LAK on r²SCAN geometries predicts that an O atom (bonded to 1 In, 1 Ga and 1 Zn; 2.76 Å from the defect) at interstitial H (charge +1; as a hydroxyl; nearest metals In at 2.7 Å, In at 2.7 Å, In at 2.7 Å, In at 3.2 Å and In at 3.2 Å) in amorphous In-Ga-Zn oxide (In:Ga:Zn = 10:1:1) (remark: such values missed their lab check; a learned potential made the glass; the structure isn't a minimum in HSE06) has a C_Q (e²qQ/h) of ¹⁷O of -3.95 MHz.
LAK on r²SCAN geometries predicts that an O atom (bonded to 4 Zn; 3.96 Å from the defect) at interstitial H (charge +1; as a hydroxyl; nearest metals Ga at 2.4 Å, Zn at 2.5 Å, Zn at 2.6 Å, Zn at 2.8 Å and Ga at 2.9 Å) in a-Ga-Zn-O (cation ratio Ga:Zn = 1:2) (remark: such values missed their lab check; a learned potential made the glass; includes a lasting rearrangement of the glass; the sign means little, as η is near 1) has a C_Q (e²qQ/h) of ¹⁷O of -1.50 MHz.
LAK on r²SCAN geometries gives an O atom (bonded to 1 In and 2 Ga; 3.06 Å from the defect) at an O vacancy (charge +2; the missing O was bonded to 2 Ga; nearest metals Ga at 1.9 Å, Ga at 2.7 Å, Ga at 2.8 Å, In at 2.8 Å and Ga at 3.1 Å) in amorphous In-Ga oxide (In:Ga = 1:2) (remark: such values missed their lab check; a learned potential made the glass) a C_Q (e²qQ/h) of ¹⁷O of 4.50 MHz.
r2SCAN gives an O atom (bonded to 3 In and 1 Zn; 2.77 Å from the defect) at an O vacancy holding one H (charge -1; as H on metal; the missing O was bonded to 2 In and 2 Zn; nearest metals Zn at 2.1 Å, Zn at 2.2 Å, In at 2.5 Å, In at 2.5 Å and In at 3.2 Å) in a-In-Zn-O (cation ratio In:Zn = 2:1) (remark: such values missed their lab check; a learned potential made the glass; the structure isn't a minimum in HSE06; it may ionize in a larger cell; metals trap two of the electrons, and in HSE06 such forms are almost never as stable as charge +1; includes a lasting rearrangement of the glass) a C_Q (e²qQ/h) of ¹⁷O of 2.28 MHz and an electric field gradient asymmetry parameter of 0.67.
LAK on r²SCAN geometries predicts that an O atom (bonded to 3 Ga; 3.08 Å from the defect) at an O vacancy holding two H (charge 0; as two H on metals; the missing O was bonded to 2 Ga and 1 Zn; nearest metals Ga at 1.7 Å, Ga at 1.9 Å, Zn at 2.0 Å, Ga at 3.0 Å and Ga at 3.2 Å) in a-Ga-Zn-O (cation ratio Ga:Zn = 5:1) (remark: such values missed their lab check; a learned potential made the glass) has a C_Q (e²qQ/h) of ¹⁷O of 6.11 MHz.
LAK on r²SCAN geometries gives an O atom (bonded to 2 In and 1 Zn; 3.56 Å from the defect) at interstitial H (charge +1; as a hydroxyl; nearest metals Ga at 2.4 Å, In at 2.6 Å, Zn at 2.9 Å, In at 3.1 Å and In at 3.2 Å) in amorphous indium gallium zinc oxide with an atomic ratio of In:Ga:Zn = 5:1:6 (remark: such values missed their lab check; a learned potential made the glass) a C_Q (e²qQ/h) of ¹⁷O of 4.37 MHz.
LAK on r²SCAN geometries gives an O atom (bonded to 2 In and 1 Ga; 2.57 Å from the defect) at an O vacancy holding one H (charge -1; as H on metal; the missing O was bonded to 2 In and 1 Ga; nearest metals Zn at 1.6 Å, Ga at 1.7 Å, In at 2.3 Å, In at 2.5 Å and In at 3.7 Å) in amorphous indium gallium zinc oxide with an atomic ratio of In:Ga:Zn = 1:2:1 (remark: such values missed their lab check; a learned potential made the glass; metals trap two of the electrons, and in HSE06 such forms are almost never as stable as charge +1) a C_Q (e²qQ/h) of ¹⁷O of -3.38 MHz.
LAK on r²SCAN geometries gives an O atom (bonded to 3 In and 1 Zn; 3.02 Å from the defect) at an O vacancy holding one H (charge +1; as H on metal; the missing O was bonded to 2 In and 1 Zn; nearest metals Zn at 1.9 Å, In at 2.2 Å, In at 2.6 Å, Zn at 2.7 Å and In at 3.3 Å) in amorphous In-Zn oxide (In:Zn = 5:1) (remark: such values missed their lab check; a learned potential made the glass; includes a lasting rearrangement of the glass) a C_Q (e²qQ/h) of ¹⁷O of 2.60 MHz.
HSE06 on r²SCAN geometries predicts that an O atom (bonded to 1 In and 2 Ga; 3.73 Å from the defect) at an O vacancy (charge +2; the missing O was bonded to 1 In and 2 Ga; nearest metals Ga at 2.0 Å, In at 2.1 Å, In at 2.8 Å, Ga at 3.0 Å and Ga at 3.1 Å) in a-InGaZnO4 cooled at a rate of 270 × 10¹² K/s (remark: such values missed their lab check; a learned potential made the glass) has a C_Q (e²qQ/h) of ¹⁷O of 6.59 MHz.
r2SCAN predicts that an O atom (bonded to 4 In; 3.99 Å from the defect) at interstitial H (charge -1; as H on metal; nearest metals In at 2.0 Å, In at 2.0 Å, Ga at 3.0 Å, Ga at 3.2 Å and In at 3.5 Å) in amorphous In-Ga oxide (In:Ga = 2:1) (remark: such values missed their lab check; a learned potential made the glass; usually not the lowest form at this charge; includes a lasting rearrangement of the glass) has a C_Q (e²qQ/h) of ¹⁷O of 2.54 MHz and an electric field gradient asymmetry parameter of 0.21.
LAK on r²SCAN geometries predicts that an O atom (bonded to 5 Zn; to 4 Zn without the defect; 3.60 Å from the defect) at interstitial H (charge -1; as a hydroxyl; nearest metals Zn at 2.5 Å, Zn at 2.5 Å, Zn at 2.5 Å, Zn at 2.6 Å and Zn at 3.1 Å) in a-In-Zn-O (cation ratio In:Zn = 1:5) (remark: such values missed their lab check; a learned potential made the glass; it may ionize in a larger cell; metals trap two of the electrons, and in HSE06 such forms are almost never as stable as charge +1) has a C_Q (e²qQ/h) of ¹⁷O of 2.49 MHz.
r²SCAN with semicore states predicts that an O atom (bonded to 1 In, 1 Ga and 2 Zn at 1.87 to 2.21 Å) in amorphous indium gallium zinc oxide with an atomic ratio of In:Ga:Zn = 2:1:3 (defect-free, melt-quenched sample 4) (remark: such values missed their lab check; a learned potential made the glass) has a C_Q (e²qQ/h) of ¹⁷O of -2.34 MHz.
HSE06 on r²SCAN geometries gives an O atom (bonded to 1 In, 1 Ga and 2 Zn; 2.81 Å from the defect) at an O vacancy with one H 2.5 Å away (charge -1; as H on metal; the missing O was bonded to 2 In, 1 Ga and 1 Zn; the metals nearest to the vacant site are In at 1.8 Å, In at 1.9 Å, In at 2.7 Å, In at 3.3 Å and Ga at 3.6 Å) in amorphous indium gallium zinc oxide with an atomic ratio of In:Ga:Zn = 5:1:3 (remark: such values missed their lab check; a learned potential made the glass; it may ionize in a larger cell; metals trap two of the electrons, and in HSE06 such forms are almost never as stable as charge +1; the sign means little, as η is near 1) a C_Q (e²qQ/h) of ¹⁷O of -2.42 MHz.
LAK on r²SCAN geometries gives an O atom (bonded to 4 In at 2.09 to 2.26 Å) in amorphous In2O3 (defect-free, quenched sample 6) (remark: such values missed their lab check; a learned potential made the glass) a C_Q (e²qQ/h) of ¹⁷O of 2.02 MHz.
LAK on r²SCAN geometries gives an O atom (bonded to 1 Ga and 3 Zn; 3.04 Å from the defect) at interstitial H (charge -1; as H on metal; nearest metals Zn at 1.7 Å, Zn at 1.9 Å, Zn at 2.0 Å, Zn at 3.1 Å and Zn at 3.4 Å) in amorphous indium gallium zinc oxide with an atomic ratio of In:Ga:Zn = 1:3:6 (remark: such values missed their lab check; a learned potential made the glass; usually not the lowest form at this charge; includes a lasting rearrangement of the glass; the sign means little, as η is near 1) a C_Q (e²qQ/h) of ¹⁷O of -1.95 MHz.
r²SCAN with semicore states predicts that an O atom (bonded to 1 In and 2 Ga at 1.83 to 2.21 Å) in a-In-Ga-O (cation ratio In:Ga = 1:1) (defect-free, melt-quenched sample 6) (remark: such values missed their lab check; a learned potential made the glass) has a C_Q (e²qQ/h) of ¹⁷O of 6.70 MHz.
r2SCAN predicts that an O atom (bonded to 1 Ga and 2 Zn; 2.98 Å from the defect) (the higher in coupling of 2 such) at interstitial H (charge -1; as H on metal; nearest metals Zn at 1.7 Å, Zn at 1.8 Å, Zn at 2.8 Å, Zn at 3.3 Å and Zn at 3.4 Å) in a-Ga-Zn-O (cation ratio Ga:Zn = 1:5) (remark: such values missed their lab check; a learned potential made the glass; usually not the lowest form at this charge) has a C_Q (e²qQ/h) of ¹⁷O of 5.19 MHz and an electric field gradient asymmetry parameter of 0.48.
r2SCAN predicts that an O atom (bonded to 2 Ga and 1 Zn; 2.80 Å from the defect) at an O vacancy holding two H (charge 0; as two H on metals; the missing O was bonded to 1 Ga and 2 Zn; nearest metals Ga at 1.8 Å, Zn at 2.0 Å, Zn at 2.1 Å, Zn at 2.8 Å and Zn at 3.7 Å) in a-Ga-Zn-O (cation ratio Ga:Zn = 1:1) (remark: such values missed their lab check; a learned potential made the glass) has a C_Q (e²qQ/h) of ¹⁷O of 4.41 MHz and an electric field gradient asymmetry parameter of 0.47.
r²SCAN with semicore states gives an O atom (bonded to 3 Ga at 1.84 to 2.20 Å) in amorphous Ga2O3 (defect-free, quenched sample 5) (remark: such values missed their lab check; a learned potential made the glass) a C_Q (e²qQ/h) of ¹⁷O of 4.66 MHz.
r2SCAN predicts that an O atom (bonded to 2 Ga and 1 Zn; 2.33 Å from the defect) at an O vacancy (charge +2; the missing O was bonded to 3 Ga; nearest metals Ga at 1.7 Å, Ga at 1.9 Å, Ga at 2.5 Å, Ga at 3.3 Å and Zn at 3.3 Å) in a-Ga-Zn-O (cation ratio Ga:Zn = 2:1) (remark: such values missed their lab check; a learned potential made the glass; includes a lasting rearrangement of the glass) has a C_Q (e²qQ/h) of ¹⁷O of -4.29 MHz and an electric field gradient asymmetry parameter of 0.84.
r²SCAN with semicore states predicts that an O atom (bonded to 2 In and 2 Zn at 1.96 to 2.24 Å) in a-In-Zn-O (cation ratio In:Zn = 1:1) (defect-free, melt-quenched sample 5) (remark: such values missed their lab check; a learned potential made the glass) has a C_Q (e²qQ/h) of ¹⁷O of -3.39 MHz.
HSE06 on r²SCAN geometries gives an O atom (bonded to 2 In and 2 Zn; 3.76 Å from the defect) at interstitial H (charge -1; as a hydroxyl; nearest metals Zn at 2.6 Å, Zn at 2.7 Å, Ga at 2.7 Å, In at 2.8 Å and Ga at 2.9 Å) in amorphous In-Ga-Zn oxide (In:Ga:Zn = 1:3:2) (remark: such values missed their lab check; a learned potential made the glass; metals trap two of the electrons, and in HSE06 such forms are almost never as stable as charge +1) a C_Q (e²qQ/h) of ¹⁷O of -1.68 MHz.
HSE06 on r²SCAN geometries gives an O atom (bonded to 1 In and 3 Zn; 3.18 Å from the defect) at an O vacancy holding one H (charge -1; as H on metal; the missing O was bonded to 1 In and 3 Zn; nearest metals Zn at 1.9 Å, Zn at 2.0 Å, Zn at 2.1 Å, In at 2.2 Å and Zn at 3.1 Å) in a-In-Zn-O (cation ratio In:Zn = 1:3) (remark: such values missed their lab check; a learned potential made the glass; it may ionize in a larger cell; metals trap two of the electrons, and in HSE06 such forms are almost never as stable as charge +1; the sign means little, as η is near 1) a C_Q (e²qQ/h) of ¹⁷O of -1.09 MHz.
LAK on r²SCAN geometries gives an O atom (bonded to 2 In and 1 Ga; 2.67 Å from the defect) at an O vacancy holding two H (charge 0; as two H on metals; the missing O was bonded to 1 In and 2 Ga; nearest metals Ga at 2.1 Å, In at 2.1 Å, Ga at 2.4 Å, Ga at 3.2 Å and In at 3.7 Å) in amorphous indium gallium zinc oxide with an atomic ratio of In:Ga:Zn = 3:2:1 (remark: such values missed their lab check; a learned potential made the glass) a C_Q (e²qQ/h) of ¹⁷O of 3.95 MHz.
LAK on r²SCAN geometries gives an O atom (bonded to 2 In, 1 Ga and 1 Zn at 1.85 to 2.36 Å) in amorphous In-Ga-Zn oxide (In:Ga:Zn = 2:3:1) (defect-free, quenched sample 3) (remark: such values missed their lab check; a learned potential made the glass) a C_Q (e²qQ/h) of ¹⁷O of 3.82 MHz.
LAK on r²SCAN geometries gives an O atom (bonded to 2 In and 1 Zn; 3.13 Å from the defect) at an O vacancy (charge 0; the missing O was bonded to 3 In and 1 Zn; nearest metals In at 1.7 Å, Zn at 1.8 Å, In at 2.1 Å, In at 2.6 Å and Zn at 3.5 Å) in amorphous indium gallium zinc oxide with an atomic ratio of In:Ga:Zn = 2:1:2 (remark: such values missed their lab check; a learned potential made the glass) a C_Q (e²qQ/h) of ¹⁷O of 2.82 MHz.
HSE06 on r²SCAN geometries predicts that an O atom (bonded to 1 In and 3 Ga; 3.06 Å from the defect) at interstitial H (charge -1; as a hydroxyl; nearest metals In at 2.5 Å, Ga at 2.6 Å, Ga at 2.6 Å, In at 3.0 Å and Ga at 3.2 Å) in a-In-Ga-O (cation ratio In:Ga = 1:5) (remark: such values missed their lab check; a learned potential made the glass; metals trap two of the electrons, and in HSE06 such forms are almost never as stable as charge +1) has a C_Q (e²qQ/h) of ¹⁷O of 4.08 MHz.
r2SCAN gives an O atom (bonded to 1 In and 3 Zn; 3.35 Å from the defect) at an O vacancy (charge 0; the missing O was bonded to 2 In and 2 Zn; nearest metals In at 1.8 Å, Zn at 1.8 Å, Zn at 2.5 Å, In at 2.7 Å and Zn at 3.1 Å) in a-In-Zn-O (cation ratio In:Zn = 1:2) (remark: such values missed their lab check; a learned potential made the glass; the sign means little, as η is near 1) a C_Q (e²qQ/h) of ¹⁷O of -1.99 MHz and an electric field gradient asymmetry parameter of 0.96.
HSE06 on r²SCAN geometries predicts that an O atom (bonded to 1 Ga and 2 Zn; 2.79 Å from the defect) at an O vacancy holding one H (charge +1; as H on metal; the missing O was bonded to 1 In, 1 Ga and 1 Zn; nearest metals Ga at 2.1 Å, Zn at 2.1 Å, In at 2.7 Å, Ga at 2.7 Å and Zn at 3.1 Å) in amorphous In-Ga-Zn oxide (In:Ga:Zn = 1:4:1) (remark: such values missed their lab check; a learned potential made the glass) has a C_Q (e²qQ/h) of ¹⁷O of 3.38 MHz.
HSE06 on r²SCAN geometries predicts that an O atom (bonded to 3 In and 1 Zn; 2.98 Å from the defect) at an O vacancy holding one H (charge +1; as H on metal; the missing O was bonded to 1 In and 2 Ga; nearest metals Ga at 1.9 Å, Ga at 2.2 Å, In at 2.8 Å, In at 3.4 Å and In at 3.5 Å) in amorphous indium gallium zinc oxide with an atomic ratio of In:Ga:Zn = 3:1:1 (remark: such values missed their lab check; a learned potential made the glass) has a C_Q (e²qQ/h) of ¹⁷O of 4.03 MHz.
HSE06 on r²SCAN geometries predicts that an O atom (bonded to 2 In and 1 Ga; 2.97 Å from the defect) at an O vacancy (charge 0; the missing O was bonded to 3 In and 1 Zn; nearest metals In at 1.9 Å, In at 2.2 Å, Zn at 2.5 Å, In at 2.6 Å and Ga at 3.2 Å) in amorphous indium gallium zinc oxide with an atomic ratio of In:Ga:Zn = 4:1:1 (remark: such values missed their lab check; a learned potential made the glass) has a C_Q (e²qQ/h) of ¹⁷O of 4.15 MHz.
LAK on r²SCAN geometries gives an O atom (bonded to 3 In at 2.05 to 2.07 Å) in amorphous indium gallium zinc oxide with an atomic ratio of In:Ga:Zn = 1:1:2 (defect-free, melt-quenched sample 7) (remark: such values missed their lab check; a learned potential made the glass) a C_Q (e²qQ/h) of ¹⁷O of 4.51 MHz.